Compound	Case	Method	Remark	Result
surface decomposition of CH3N* to CH3* + N* on the Al termination of Al3Ti(110)	-	r2SCAN+rVV10//rev-vdW-DF2	not checked against measurements	ΔE_rxn (species adsorbed separately) 0.19 eV
the reaction MoO(OH)Br2* → MoOBr2* + OH* on Mo(111)	-	rev-vdW-DF2	this method puts whole depositions too far uphill	ΔE_rxn (species adsorbed separately) -0.27 eV
*CH3N(CH)CHCN(CH2)CH3 + *O → *CH3N(C)CHCN(CH2)CH3 + *OH on Co(0001)	-	RPBE//rev-vdW-DF2	not checked against measurements	ΔE_rxn (species adsorbed separately) -0.33 eV
reaction Ti(N(CH3)2)3(NH2)(Cp)* → Ti(N(CH3)2)3(Cp)* + NH2* on N/Ti-terminated TiN(100)	-	RPBE//rev-vdW-DF2	this method puts whole depositions too far uphill	ΔE_rxn (species adsorbed separately) -0.89 eV
adsorbate-free NiO(100)	etch step ClF3(g) → ClF2 (on 2 Ni) + F (on 1 Ni) (ClF3 breaking its Cl-F bond), 1.38 nm² surface cell	rev-vdW-DF2//r2SCAN+rVV10	not checked against measurements; no Hubbard U	energy change from the separated reactants to the product -4.09 eV
GaN (0001) growth surface, 2×2, with N adatoms and H surface coverage	reaction Ga(CH3)3(g) + H* → Ga(CH3)2* + CH4(g) (exchange with a surface group; the molecule's C atom bonds to the surface group's H atom, and the rest of the molecule stays on the surface) at a surface N adatom, 1.05 nm² surface cell	r2SCAN+rVV10	not checked against measurements	reaction energy after desorption of the gaseous product, relative to the separated reactants -0.89 eV; product-complex energy relative to the separated reactants (products adsorbed, not yet desorbed) -1.16 eV; desorption energy of the gaseous product 0.27 eV
decomposition of surface-bound CH3C(O)CHC(CH2)O to surface-bound CH2C(O)CHC(CH2)O and hydrogen adatom on Pt(111)	-	RPBE//rev-vdW-DF2	not checked against measurements	ΔE_rxn (species adsorbed separately) 0.34 eV
sp²-hybridized amorphous BN	reaction B-N + HF → B-F + H-N of one molecule with one B-N bond, single site chosen for a low-energy product: bond length 1.51 Å, B under attack bound to 3 N, departing N bound to 3 B with angles of 105° and 135° to that bond	r2SCAN on r2SCAN+rVV10 geometries	the same calculation in r2SCAN+rVV10 missed its lab check on reaction energies; the glass is a bond-switching model; the molecule splits at another bond first	reaction energy ΔE referenced to the isolated molecule and the bare glass, negative if favorable -3.64 eV
the reaction CHCCHC* → CHCCH* + C* on Ir(111)	-	rev-vdW-DF2	not checked against measurements	ΔE_rxn (species adsorbed separately) 0.14 eV
amorphous organosilicate dielectric (SiCOH) with a CH2 bridge fraction of 0.25 (model composition Si32C16O48H32)	reaction Si-O + H2 → Si-H + H-O of one molecule with one Si-O bond, one representative site, d(Si–O) = 1.62 Å, ∠Si–O–Si = 138°, attacked Si bound to 3 O + 1 C, leaving O to 2 Si	r2SCAN+rVV10	this method missed its lab check on reaction energies; the glass is a bond-switching model	reaction energy ΔE referenced to the isolated molecule and the bare glass, negative if favorable 1.95 eV
vitreous La2Si2O7	reaction Si-O + H2O → Si-OH + H-O of one molecule with one Si-O bond, for one 1.59 Å Si–O bond chosen for a low-energy transition state, attacked Si bonded to 4 O, leaving O bonded to 1 Si and 2 La at 105° and 141° to that bond	r2SCAN on r2SCAN+rVV10 geometries	the same calculation in r2SCAN+rVV10 missed its lab check on reaction energies; a learned potential made the glass; other bonds change too; the search is unsure in glasses with a metal; the attacked bond doesn't fully break	reaction energy ΔE referenced to the isolated molecule and the bare glass, negative if favorable -0.16 eV
hydrogenated amorphous SiCN with 39 atomic percent hydrogen (simulated as Si36N22C28H54)	reaction Si-N + HBr → Si-Br + H-N of one molecule with one Si-N bond, at one 1.77 Å bond picked for a low transition state, with the attacked Si bonded to 1 H, 1 N and 2 C, and the leaving N to 1 H and 2 Si at angles of 114° and 121° to the bond	r2SCAN+rVV10	this method missed its lab check on reaction energies; the glass is a bond-switching model	reaction energy ΔE referenced to the isolated molecule and the bare glass, negative if favorable -1.64 eV
H-covered Ge(111)	reaction BH3(g) + H* → BH2* + H2(g) (exchange with a surface group; the two bonds swap partners) at a surface Ge atom, 1.25 nm² cell	RPBE//r2SCAN+rVV10	not checked against measurements	reaction energy after desorption of the gaseous product, relative to the separated reactants 0.07 eV
surface reaction Mo(NH2)F5(ads) → Mo(NH)F5(ads) + H(ads) on the Mo/N-terminated (001) plane of β-Mo2N	-	r2SCAN+rVV10//rev-vdW-DF2	this method puts whole depositions too far uphill; may include the slab's own magnetism	ΔE_rxn (species adsorbed separately) 0.13 eV
pristine Ru(0001)	reaction RuO4 → RuO3* + O* at a full inhibitor layer of hexafluoroacetylacetone (enol) (bound by Hhfac → C5HO2F6* + ½ H2; 2.5 per nm²), less one molecule per cell,, 1.57 nm² supercell	rev-vdW-DF2//r2SCAN+rVV10	not checked against measurements; the inhibitors move aside, over an unknown barrier	reaction energy with the products still adsorbed, referenced to the separated reactants -4.40 eV
unmodified α-Al2O3(0001) surface	etch step HBr(g) → Br (on 1 Al) + H (on 1 O) (HBr splitting its H-Br bond, starting over Al and O), 1.37 nm² surface cell	RPBE//r2SCAN+rVV10	not checked against measurements	energy change from the separated reactants to the product -1.62 eV; E_product − E_reactants for the same dissociation (reactants separated, product the lowest in energy found and possibly bonded otherwise than written) -1.79 eV
a-SiO2 with a surface OH coverage of 4.1 per nm²	reaction O-H* + Ti(NMe2)4 → O-Ti(NMe2)3* + HNMe2 (Ti(NMe2)4 = tetrakis(dimethylamido)titanium) at a full inhibitor layer of acetic acid (bound by AcOH + OH* → C2H3O2* + H2O; 3.4 per nm²), 1.45 nm² supercell	ωB97M-V//r2SCAN+rVV10	not checked against measurements; one patch of a glass that a learned potential made; the slab has a lower form	reaction energy with the products still adsorbed, referenced to the separated reactants -0.70 eV; overall energy change of reaction from isolated reactants to isolated products -0.55 eV
reaction TaCp(CO)3* → TaCp(CO)2* + CO* on Al-terminated Al3Ta(110)	-	optB88-vdW//rev-vdW-DF2	this method puts whole depositions too far uphill	ΔE_rxn (species adsorbed separately) -0.07 eV
reaction Ir(Me-amd)(CO)2* → Ir(CO)2* + Me-amd* on Si-terminated IrSi(011) (axes b < a < c)	Me-amd: N,N'-dimethylacetamidinate	rev-vdW-DF2	this method puts whole depositions too far uphill	ΔE_rxn (species adsorbed separately) -0.89 eV
otherwise H-covered Si(001)-2×1 with unrebonded SB steps	reaction Cl* + H* → HCl(g) (recombinative desorption) at two neighbouring atoms of a step's edge (Si-Cl and Si-H), 4.73 nm² cell	HSE06-D3(BJ)//r2SCAN+rVV10	not checked against measurements; its electronic state is in doubt	overall reaction energy, products separated 3.12 eV
β-Si3N4(0001) with surface group densities of 6.0 nm⁻² (OH) and 6.0 nm⁻² (NH)	reaction Ru(cymene)(chd) → Ru(cymene)* + chd (Ru(cymene)(chd) = (1,3-cyclohexadiene)(p-cymene)ruthenium), 1.50 nm² supercell	rev-vdW-DF2//r2SCAN+rVV10	not checked against measurements; the slab has a lower form	overall energy change of reaction from isolated reactants to isolated products 2.60 eV
breakdown of CH3CCHC already adsorbed on Ni/Si-terminated NiSi(111) into CH3C* and CHC*	-	r2SCAN+rVV10//rev-vdW-DF2	not checked against measurements	ΔE_rxn (species adsorbed separately) 0.76 eV
Cl atom transfer from adsorbed SiCl3N(CH3)2 to the Si-terminated (112) surface of tetragonal MoSi2, leaving SiCl2N(CH3)2*	-	r2SCAN+rVV10//rev-vdW-DF2	not checked against measurements	ΔE_rxn (species adsorbed separately) -1.47 eV
the reaction HCOOH* → CHOH* + O* on Rh(211)	-	r2SCAN+rVV10//rev-vdW-DF2	not checked against measurements; the slab's lower magnetic state isn't used	ΔE_rxn (species adsorbed separately) -0.15 eV
CH2NCH2* -> CH2NCH* + H* on δ-Ni2Si(100) with Ni termination, in the b < a < c setting	-	optB88-vdW//rev-vdW-DF2	not checked against measurements	ΔE_rxn (species adsorbed separately) 0.43 eV
Cu2O(100) model of the Cu native oxide, with 5.6 bridging OH sites per nm²	reaction CoCp(CO)2 → Co(C5H5)(CO)* + CO (CoCp(CO)2 = dicarbonyl(cyclopentadienyl)cobalt), 1.43 nm² supercell	optB88-vdW//r2SCAN+rVV10	not checked against measurements; a structure isn't fully relaxed	reaction energy with the products still adsorbed, referenced to the separated reactants 0.37 eV; overall energy change of reaction from isolated reactants to isolated products 0.94 eV; desorption energy of the gaseous by-product 0.57 eV
the reaction Ta(N(CH3)2)2* → Ta(N(CH3)2)* + N(CH3)2* on N-terminated ε-TaN(10-11)	-	optB88-vdW//rev-vdW-DF2	this method puts whole depositions too far uphill	ΔE_rxn (species adsorbed separately) 0.12 eV
elementary step *Al(N(CH3)2)(acac) → *Al(N(CH3)2) + *acac on the Al/Rh termination of RhAl(110)	acac: acetylacetonate	r2SCAN+rVV10//rev-vdW-DF2	this method puts whole depositions too far uphill	ΔE_rxn (species adsorbed separately) 1.19 eV
surface decomposition of SiCl2OCH3* to SiClOCH3* + Cl* on the Si termination of TaSi2(10-12)	-	r2SCAN+rVV10//rev-vdW-DF2	not checked against measurements	ΔE_rxn (species adsorbed separately) 0.05 eV
CCCCC* → CCC* + C2* on Si-terminated NiSi2(111)	-	rev-vdW-DF2	not checked against measurements	ΔE_rxn (species adsorbed separately) 0.53 eV
amorphous SiOₓ with x = 1.75 (modelled as Si40O70)	reaction Si-Si + HF → Si-F + H-Si of one molecule with one Si-Si bond, at one 2.38 Å bond picked as typical, with the attacked Si bonded to 3 O and 1 Si, and the leaving Si to 3 O and 1 Si at angles of 109°, 110° and 117° to the bond	PBE0-D3(BJ) on r2SCAN+rVV10 geometries	the same calculation in r2SCAN+rVV10 missed its lab check on reaction energies; the glass is a bond-switching model	reaction energy ΔE referenced to the isolated molecule and the bare glass, negative if favorable -0.91 eV
pristine Cu(111)	reaction Ru(EtCp)(dmpd) → Ru(dmpd)* + EtCp* (Ru(EtCp)(dmpd) = (2,4-dimethylpentadienyl)(ethylcyclopentadienyl)ruthenium), 0.88 nm² supercell	RPBE//r2SCAN+rVV10	not checked against measurements	reaction energy with the products still adsorbed, referenced to the separated reactants 2.43 eV